First-principles data

r2SCAN gives Sr<sub>3</sub>Sn<sub>2</sub>Si<sub>2</sub> (space group No. 71) an ω<sub>p</sub> of 3.23 eV, a square root of the mean-square Fermi velocity of 4.86 ×10⁵ m/s, a resistivity–mean free path product (ρλ) of 24.5 ×10⁻¹⁶ Ω m², a lowest plasma frequency ω<sub>p</sub> of 2.30 eV, a largest principal plasma frequency of 4.51 eV and a product of bulk resistivity and mean free path (ρ<sub>0λ</sub>) along the optimal axis of 13.8 ×10⁻¹⁶ Ω m².
r2SCAN predicts that Sr3Ge4 (space group Immm) has an ω<sub>p</sub> of 3.48 eV, a square root of the mean-square Fermi velocity of 5.64 ×10⁵ m/s, a resistivity–mean free path product (ρλ) of 24.6 ×10⁻¹⁶ Ω m², a lowest plasma frequency ω<sub>p</sub> of 1.91 eV, a largest principal plasma frequency of 5.08 eV and a product of bulk resistivity and mean free path (ρ<sub>0λ</sub>) along the optimal axis of 12.8 ×10⁻¹⁶ Ω m².
r2SCAN gives PtPS (space group No. 198) an ω<sub>p</sub> of 2.67 eV, a square root of the mean-square Fermi velocity of 4.03 ×10⁵ m/s and a resistivity–mean free path product (ρλ) of 30.3 ×10⁻¹⁶ Ω m².
r2SCAN gives Ta4W3 (space group R-3m) an ω<sub>p</sub> of 7.25 eV, a square root of the mean-square Fermi velocity of 6.48 ×10⁵ m/s, a resistivity–mean free path product (ρλ) of 6.54 ×10⁻¹⁶ Ω m², a lowest plasma frequency ω<sub>p</sub> of 7.12 eV, a largest principal plasma frequency of 7.32 eV and a product of bulk resistivity and mean free path (ρ<sub>0λ</sub>) along the optimal axis of 6.42 ×10⁻¹⁶ Ω m².
r2SCAN predicts that Sr<sub>8</sub>In<sub>2</sub>Si (space group No. 71) has an ω<sub>p</sub> of 1.32 eV, a square root of the mean-square Fermi velocity of 3.16 ×10⁵ m/s, a resistivity–mean free path product (ρλ) of 98.4 ×10⁻¹⁶ Ω m², a lowest plasma frequency ω<sub>p</sub> of 1.18 eV, a largest principal plasma frequency of 1.56 eV and a product of bulk resistivity and mean free path (ρ<sub>0λ</sub>) along the optimal axis of 74.6 ×10⁻¹⁶ Ω m².
r2SCAN gives Sr<sub>6</sub>In<sub>5</sub>Sn (space group No. 65) an ω<sub>p</sub> of 4.18 eV, a square root of the mean-square Fermi velocity of 6.33 ×10⁵ m/s, a resistivity–mean free path product (ρλ) of 19.0 ×10⁻¹⁶ Ω m², a lowest plasma frequency ω<sub>p</sub> of 4.03 eV, a largest principal plasma frequency of 4.29 eV and a product of bulk resistivity and mean free path (ρ<sub>0λ</sub>) along the optimal axis of 17.5 ×10⁻¹⁶ Ω m².
r2SCAN predicts that Pt<sub>2</sub>AuB (space group No. 166) has an ω<sub>p</sub> of 4.39 eV, a square root of the mean-square Fermi velocity of 7.42 ×10⁵ m/s, a resistivity–mean free path product (ρλ) of 20.0 ×10⁻¹⁶ Ω m², a lowest plasma frequency ω<sub>p</sub> of 3.28 eV, a largest principal plasma frequency of 6.03 eV and a product of bulk resistivity and mean free path (ρ<sub>0λ</sub>) along the optimal axis of 11.1 ×10⁻¹⁶ Ω m².
r2SCAN predicts that MgInGaSn (space group F-43m) has an ω<sub>p</sub> of 7.08 eV, a square root of the mean-square Fermi velocity of 12.2 ×10⁵ m/s and a resistivity–mean free path product (ρλ) of 12.6 ×10⁻¹⁶ Ω m².
r2SCAN predicts that Zr<sub>2</sub>Ru<sub>5</sub>SnSi<sub>2</sub> (space group No. 127) has an ω<sub>p</sub> of 1.49 eV, a square root of the mean-square Fermi velocity of 2.61 ×10⁵ m/s, a resistivity–mean free path product (ρλ) of 68.5 ×10⁻¹⁶ Ω m², a lowest plasma frequency ω<sub>p</sub> of 0.70 eV, a largest principal plasma frequency of 2.39 eV and a product of bulk resistivity and mean free path (ρ<sub>0λ</sub>) along the optimal axis of 30.6 ×10⁻¹⁶ Ω m².
r2SCAN predicts that La<sub>2</sub>ZrPd<sub>9</sub> (space group No. 123) has an ω<sub>p</sub> of 3.85 eV, a square root of the mean-square Fermi velocity of 6.69 ×10⁵ m/s, a resistivity–mean free path product (ρλ) of 24.5 ×10⁻¹⁶ Ω m², a lowest plasma frequency ω<sub>p</sub> of 3.77 eV, a largest principal plasma frequency of 4.00 eV and a product of bulk resistivity and mean free path (ρ<sub>0λ</sub>) along the optimal axis of 23.5 ×10⁻¹⁶ Ω m².
r2SCAN predicts that Sr<sub>5</sub>YZn<sub>6</sub> (space group No. 65) has an ω<sub>p</sub> of 3.54 eV, a square root of the mean-square Fermi velocity of 4.44 ×10⁵ m/s, a resistivity–mean free path product (ρλ) of 19.1 ×10⁻¹⁶ Ω m², a lowest plasma frequency ω<sub>p</sub> of 2.98 eV, a largest principal plasma frequency of 3.83 eV and a product of bulk resistivity and mean free path (ρ<sub>0λ</sub>) along the optimal axis of 16.3 ×10⁻¹⁶ Ω m².
r2SCAN gives ScIr<sub>2</sub> (space group No. 194) an ω<sub>p</sub> of 2.10 eV, a square root of the mean-square Fermi velocity of 2.88 ×10⁵ m/s, a resistivity–mean free path product (ρλ) of 35.9 ×10⁻¹⁶ Ω m², a lowest plasma frequency ω<sub>p</sub> of 1.57 eV, a largest principal plasma frequency of 2.88 eV and a product of bulk resistivity and mean free path (ρ<sub>0λ</sub>) along the optimal axis of 22.0 ×10⁻¹⁶ Ω m².
r2SCAN+rVV10 predicts that LaMgBi<sub>2</sub> (space group No. 123) has an ω<sub>p</sub> of 6.53 eV, a square root of the mean-square Fermi velocity of 9.59 ×10⁵ m/s, a resistivity–mean free path product (ρλ) of 11.4 ×10⁻¹⁶ Ω m², a lowest plasma frequency ω<sub>p</sub> of 5.21 eV, a largest principal plasma frequency of 7.10 eV and a product of bulk resistivity and mean free path (ρ<sub>0λ</sub>) along the optimal axis of 9.76 ×10⁻¹⁶ Ω m².
r2SCAN gives LaScRuSi<sub>2</sub> (space group No. 119) an ω<sub>p</sub> of 3.28 eV, a square root of the mean-square Fermi velocity of 3.99 ×10⁵ m/s, a resistivity–mean free path product (ρλ) of 19.3 ×10⁻¹⁶ Ω m², a lowest plasma frequency ω<sub>p</sub> of 2.47 eV, a largest principal plasma frequency of 3.61 eV and a product of bulk resistivity and mean free path (ρ<sub>0λ</sub>) along the optimal axis of 16.7 ×10⁻¹⁶ Ω m².
r2SCAN+rVV10 gives Ta2Sb5S12 (space group C2/m) an ω<sub>p</sub> of 1.80 eV, a square root of the mean-square Fermi velocity of 3.99 ×10⁵ m/s, a resistivity–mean free path product (ρλ) of 65.2 ×10⁻¹⁶ Ω m², a lowest plasma frequency ω<sub>p</sub> of 0.69 eV, a largest principal plasma frequency of 2.73 eV and a product of bulk resistivity and mean free path (ρ<sub>0λ</sub>) along the optimal axis of 30.6 ×10⁻¹⁶ Ω m².
r2SCAN gives Ti<sub>2</sub>Ni<sub>2</sub>SnSb (space group No. 160) an ω<sub>p</sub> of 2.73 eV, a square root of the mean-square Fermi velocity of 2.92 ×10⁵ m/s, a resistivity–mean free path product (ρλ) of 20.0 ×10⁻¹⁶ Ω m², a lowest plasma frequency ω<sub>p</sub> of 2.65 eV, a largest principal plasma frequency of 2.87 eV and a product of bulk resistivity and mean free path (ρ<sub>0λ</sub>) along the optimal axis of 18.1 ×10⁻¹⁶ Ω m².